Q: What does HSE06 on r²SCAN geometries give for an O atom (bonded to 3 Ga; to 4 Ga without the defect; 2.95 Å from the defect) at an O vacancy (charge +2; the missing O was bonded to 3 Ga; nearest metals Ga at 2.3 Å, Ga at 2.3 Å, Ga at 2.9 Å, Ga at 3.0 Å and Zn at 3.3 Å) in a-Ga-Zn-O (cation ratio Ga:Zn = 5:1) (remark: such values missed their lab check; a learned potential made the glass; includes a lasting rearrangement of the glass)?
A: The NQCC C_Q for ¹⁷O is 5.67 MHz.

Q: What does DD-PBE0 on HSE06 geometries give for a substitutional B impurity at the Si site paired with a substitutional Zr impurity at the Si site in α-quartz SiO2 in No. 154 (charge 0, spin 1/2, about C1 symmetry, nucleus: Si with 4 O at 1.60 to 1.62 Å, 3.32 Å from the atom with the most spin) (remark: the isotropic part lacks core polarization)?
A: The ²⁹Si Fermi contact term is 0.50 MHz and the anisotropic HF interaction constant b for ²⁹Si (defined by A∥ = a + 2b) is -0.32 MHz.

Q: What does LDA give for polar orthorhombic (Pca21) Hf0.75Zr0.25O2 with Sc on 12.5% of the cation sites and compensating vacancies on 3.12% of the O sites (stress-free, one quasi-random Hf21Zr7Sc4O62 cell, uniform polarization reversal with the polar and spacer layers swapping roles) (remark: not checked against measurements)?
A: The energy barrier for polarization reversal is 40.8 meV per formula unit, the end-point energy difference of the switching path (final minus initial) at fixed dopant arrangement is 33.2 meV per formula unit and the spontaneous polarization Ps (half the switched charge along c) is 40.9 μC/cm2.

Q: What does transition-state theory on r²SCAN+rVV10 give for the reaction Ge-O + HCl → Ge-Cl + H-O of one molecule with one Ge-O bond in GeO2 in non-crystalline form (one scissile bond of 1.75 Å selected for a low-lying transition state, with 4 O around the target Ge and 2 Ge around the leaving O, whose other bond is at 128° to it) (remark: not checked against measurements; a learned potential made the glass; other bonds change too; the highest of 2 saddles; rough, as the saddle's unstable mode wasn't resolved; a higher saddle may lie on the way; no tunnelling or back reaction)?
A: The log10 of the attempt frequency in s⁻¹ at 900 °C, including the zero-point energy factor is 10.8.

Task: estimate the r²SCAN+rVV10 result for a free-standing ZrO2 slab (parent phase: monoclinic P21/c, orientation: (001), cation layers: 6) (after adsorption of 3 H2O per 27 Å² on each of the two surfaces) (remark: the same calculation in HSE06 missed its lab check; sensitive to the arrangement of H; the k-mesh can miss a band edge).
Answer: bulk-referenced ionization potential (average of the two surfaces) 6.11 eV

Q: What does rev-vdW-DF2 give for RhCl(PF3)2 adsorbed on Rh(211) precovered with 11.2 B per nm² (1.78 nm² cell) (remark: the surface itself rearranges; a bond is so stretched that an adsorbate may be little more than its pieces; it may split as it lands)?
A: The largest F-P bond length inside the adsorbate is 1.59 Å.

Q: What does HSE06 give for a substitutional Pt impurity paired with a substitutional Se impurity in diamond cubic Si (charge +1, spin 1/2, about C1 symmetry, nucleus: Se with 3 Si at 2.43 Å and 1 Pt at 2.52 Å, part of the defect, 2.52 Å from the atom with the most spin) (remark: sensitive to the k-mesh)?
A: The net unpaired spin inside the atomic Voronoi polyhedron is 0.017 electrons, the integrated s spin density inside the atomic PAW sphere is -0.001 electrons, the net p-electron spin within the atom's projector augmented-wave sphere is -0.006 electrons and the Nd↑ − Nd↓ in the atom's PAW sphere is 0.005 electrons.

Task: estimate the r²SCAN + harmonic transition-state theory result for C dangling-bond defect with three C back-bonds near the SiO2/diamond(111) interface (0.7 Å into the diamond from interface 1, total charge +1, reaction: C-H + H on an anion → bare C + H2) (remark: one path at one site in one model; only H's modes are counted; no tunnelling; not checked against measurements).
Answer: forward kinetic isotope effect, kH/kD, at 125 °C 4.1, forward kinetic isotope effect, kH/kD, at 400 °C 2.0, KIE (kH/kD) of the reverse reaction at 125 °C 1.3 and KIE (kH/kD) of the reverse reaction at 400 °C 1.4

Q: What does rev-vdW-DF2 give for Al(C2H5)2Cp adsorbed on Al-terminated Ni2Al3(10-11) (remark: an adsorbate's ring lies on the surface, and has nearly left its metal; some starts fell apart, so it may be short-lived)?
A: The vibrational zero-point energy change accompanying adsorption is -0.07 eV, the q_ads (Bader) is -1.84 e, the ΔΦ upon adsorption (1 adsorbate per 1.93 nm²) is -0.07 eV and the wavenumber of the stiffest harmonic adsorbate mode is 3097 cm-1.

Q: What does HISS give for an O vacancy in wurtzite BeO (spin magnetic moments of 0 and 1 μB in charge states -2 and -3, respectively) (remark: a lower electronic state was found; one charge is never the lowest (negative U); such values missed their lab check)?
A: The vertical photoionization energy for electron emission from charge state -3 is 3.53 eV and the classical (Franck-Condon) emission energy for radiative hole capture at charge -3 is 7.31 eV.

Q: What does r2SCAN give for an O atom (bonded to 3 Ga; 3.61 Å from the defect) at interstitial H (charge -1; as H on metal; nearest metals Zn at 1.6 Å, Zn at 2.0 Å, Zn at 3.2 Å, Ga at 3.2 Å and Zn at 3.5 Å) in a-Ga-Zn-O (cation ratio Ga:Zn = 1:1) (remark: such values missed their lab check; a learned potential made the glass; usually not the lowest form at this charge)?
A: The NQCC C_Q for ¹⁷O is 5.65 MHz and the asymmetry parameter η of the electric field gradient tensor is 0.46.

Task: estimate the transition-state theory on HSE06-D3(BJ)//r²SCAN+rVV10 result for the reaction O-Sn(iPr)(NMe2)2* + H2O → O-Sn(iPr)(NMe2)(OH)* + HNMe2 (co-reactant's ligand exchange; following O-H* + Sn(iPr)(NMe2)3 → O-Sn(iPr)(NMe2)2* + HNMe2; the grafted Sn is bonded to one O and one OH of the surface) on hydroxylated wurtzite ZnO(0001) with 5.6 bridging OH/nm² (periodic surface cell, 1.08 nm²) (remark: r2SCAN+rVV10 missed its lab check on barriers; a higher saddle may lie on the way; a lower path may exist; the barrier may be largely the molecule's release from another site; the polar slab has an unscreened field).
Answer: base-10 logarithm of the per-site rate (s⁻¹, per free site) of barrier crossing from the gas at 1 Torr and 300 °C 1.5, base-10 logarithm of the per-site rate (s⁻¹, per free site) of barrier crossing from the gas at 1 Torr and 400 °C 1.6, base-10 logarithm of the rate constant (s⁻¹) at 100 °C, with the adsorbed state as the initial state -2.0, base-10 logarithm of the rate constant (s⁻¹) at 200 °C, with the adsorbed state as the initial state 1.3, base-10 logarithm of the rate constant (s⁻¹) at 300 °C, with the adsorbed state as the initial state 3.4 and base-10 logarithm of the rate constant (s⁻¹) at 400 °C, with the adsorbed state as the initial state 5.0